Simulation summary

Q: What does revPBE give for tungsten mononitride (WN) in P6₃/mmc?
A: The density of states within about 0.2 eV of the Fermi level is 0.396 states/eV per atom and the mean Fermi velocity is 8.026 10⁵ m/s.

Task: estimate the PBE result for Sr₂ZrNbO₆ in P4/mmm (at 4 GPa).
Answer: density of states within about 0.2 eV of the Fermi level 0.222 states/eV per atom

Q: What does PBE give for MoSi2-type AlAu₂?
A: The density of states within about 0.2 eV of the Fermi level is 0.254 states/eV per atom and the mean Fermi velocity is 11.75 10⁵ m/s.

Task: estimate the PBE result for OsFeNi₆ in C2/m (+3% biaxial strain in the (001) plane).
Answer: density of states within about 0.2 eV of the Fermi level 1.202 states/eV per atom, spin polarisation near the Fermi level -16.51 %, largest spin moment on one atom 2.963 μB, energy relative to the unstrained cell 19.57 meV/atom and mean in-plane stress, positive in tension 8.604 GPa

Task: estimate the PBE result for NbAsI in P6̄m2 (on the lattice of NbPI).
Answer: density of states within about 0.2 eV of the Fermi level 1.224 states/eV per atom

Q: What does PBE+D3(BJ) give for TiMoSe4 in P-6m2 (+2% uniaxial strain along [0001]) (remark: doubtful)?
A: The density of states within about 0.2 eV of the Fermi level is 0.216 states/eV per atom.

Task: estimate the PBE+rVV10L result for ZrRu₃C in Pm3̄m (at 6 GPa).
Answer: density of states within about 0.2 eV of the Fermi level 0.294 states/eV per atom

Task: estimate the LAK result for cobalt monophosphide (CoP) in Fm3̄m.
Answer: density of states within about 0.2 eV of the Fermi level 0.635 states/eV per atom and mean Fermi velocity 5.507 10⁵ m/s

Q: What does MS2 give for Cd₃Se₂Te in P3̄m1?
A: The density of states within about 0.2 eV of the Fermi level is 0.190 states/eV per atom.

Task: estimate the r2SCAN+rVV10 result for TiNbN₂ in P6̄m2 (on the lattice of HfNbN2).
Answer: density of states within about 0.2 eV of the Fermi level 0.526 states/eV per atom and mean Fermi velocity 3.167 10⁵ m/s

Task: estimate the PBEsol result for TiTaNi₂Si₄ in P2/m.
Answer: density of states within about 0.2 eV of the Fermi level 0.527 states/eV per atom

Q: What does LDA give for YAu2Tl in Fm-3m (at 1.5 GPa)?
A: The density of states within about 0.2 eV of the Fermi level is 0.443 states/eV per atom and the mean Fermi velocity is 8.548 10⁵ m/s.

Q: What does r2SCAN+rVV10 give for PbSi₆C in P1?
A: The density of states within about 0.2 eV of the Fermi level is 0.186 states/eV per atom.

Q: What does PBEsol give for beta′-AuZn?
A: The density of states within about 0.2 eV of the Fermi level is 0.237 states/eV per atom, the mean Fermi velocity is 14.55 10⁵ m/s, the Drude plasma energy (mean over directions) is 9.497 eV and the resistivity times mean free path, ρλ (mean over directions) is 8.155 10⁻¹⁶ Ω m².

Task: estimate the PBE result for CoPtNi₂Al₄ in I4/mmm (-1.5% biaxial strain in the (001) plane, other dimensions held).
Answer: density of states within about 0.2 eV of the Fermi level 0.511 states/eV per atom, spin polarisation near the Fermi level -22.37 %, largest spin moment on one atom 0.775 μB, energy relative to the unstrained cell 7.370 meV/atom and mean in-plane stress, positive in tension -5.775 GPa

Task: estimate the LDA result for CdSnS₂ in P4mm (remark: doubtful).
Answer: density of states within about 0.2 eV of the Fermi level 0.151 states/eV per atom

Task: estimate the PBEsol result for a freestanding sheet of ZrSeTe (+1.6% uniaxial strain in its plane, at right angles to a shortest lattice vector, other dimensions held).
Answer: density of states within about 0.2 eV of the Fermi level 0.249 states/eV per atom, energy relative to the unstrained cell 0.892 meV/atom and uniaxial stress, positive in tension 0.679 N/m

Q: What does LDA (VWN) give for MoRu₃ in P6₃/mmc?
A: The density of states within about 0.2 eV of the Fermi level is 0.934 states/eV per atom.

Q: What does PBEsol give for TaRuRhCo in Pmmm (at 7.5 GPa)?
A: The density of states within about 0.2 eV of the Fermi level is 0.921 states/eV per atom and the mean Fermi velocity is 3.788 10⁵ m/s.

Q: What does rev-vdW-DF2 give for Pb4C3Ge in R3m?
A: The density of states within about 0.2 eV of the Fermi level is 0.225 states/eV per atom.

Q: What does PBEsol give for PtNi₃Cu₂Al₄ in P3m1?
A: The density of states within about 0.2 eV of the Fermi level is 0.512 states/eV per atom.

Q: What does LDA give for La2Tl in P63/mmc?
A: The density of states within about 0.2 eV of the Fermi level is 1.625 states/eV per atom.

Task: estimate the PBEsol result for CaPd₅ in P6/mmm (+0.75% shear strain between [11-20] and [0001]).
Answer: density of states within about 0.2 eV of the Fermi level 0.849 states/eV per atom, energy relative to the unstrained cell 0.182 meV/atom and shear stress 0.441 GPa

Task: estimate the r2SCAN result for AgInAu₂Sn in P3m1 (at 6 GPa).
Answer: density of states within about 0.2 eV of the Fermi level 0.285 states/eV per atom